Formula; Symmetry; Method; Result
Ti2HfBi; P4/mmm, No. 123; PET-OMat-S (machine-learned potential); "shear modulus (Hill average) 43.89 GPa; Young's modulus (Hill average) 114.7 GPa; elastic constant C11 127.6 GPa; elastic constant C12 92.55 GPa; elastic constant C13 71.40 GPa; elastic constant C33 165.1 GPa"
Sn5C4Ge; Cm; PET-OMAD-S (machine-learned potential); "shear modulus (Hill average) 61.00 GPa; Young's modulus (Hill average) 153.3 GPa; Poisson's ratio (Hill average) 0.256; Vickers hardness (empirical estimate) 9.211 GPa; longitudinal speed of sound in a polycrystal 5.298 km/s; transverse speed of sound in a polycrystal 3.032 km/s"
Ti2TaMo3; P3m1, No. 156; MACE-MPA-0 (machine-learned potential); "shear modulus (Hill average) 57.40 GPa; Young's modulus (Hill average) 156.9 GPa; elastic constant C11 276.8 GPa; elastic constant C12 161.5 GPa; elastic constant C13 165.1 GPa; elastic constant C33 237.9 GPa"
V5Sn; Cmmm; PET-OMat-S (machine-learned potential); "shear modulus (Hill average) 66.39 GPa; Young's modulus (Hill average) 175.5 GPa; Poisson's ratio (Hill average) 0.322; longitudinal speed of sound in a polycrystal 5.988 km/s; transverse speed of sound in a polycrystal 3.071 km/s; elastic Debye temperature 418.3 K"
Zn2CdTe3; Cmc21; PET-MAD-S 1.6+D3(BJ) (machine-learned potential); "shear modulus (Hill average) 19.06 GPa; Young's modulus (Hill average) 50.23 GPa; Poisson's ratio (Hill average) 0.318; longitudinal speed of sound in a polycrystal 3.513 km/s; transverse speed of sound in a polycrystal 1.816 km/s; elastic Debye temperature 194.9 K"
HgZn3S2Se2; Pmm2; PET-OMat-S (machine-learned potential); "shear modulus (Hill average) 25.07 GPa; Young's modulus (Hill average) 65.64 GPa; Poisson's ratio (Hill average) 0.309; longitudinal speed of sound in a polycrystal 4.070 km/s; transverse speed of sound in a polycrystal 2.140 km/s; elastic Debye temperature 248.9 K"
ordered Hg0.5Zn0.5Se; P63mc, No. 186; Stillinger-Weber (force field); "shear modulus (Hill average) 22.50 GPa; Young's modulus (Hill average) 59.88 GPa; elastic constant C11 100.4 GPa; elastic constant C12 47.19 GPa; elastic constant C13 38.57 GPa; elastic constant C33 84.49 GPa"
RbLiSe; P4/nmm; LDA; "shear modulus (Hill average) 14.19 GPa; Young's modulus (Hill average) 36.27 GPa; elastic constant C11 53.81 GPa; elastic constant C12 11.59 GPa; elastic constant C13 18.10 GPa"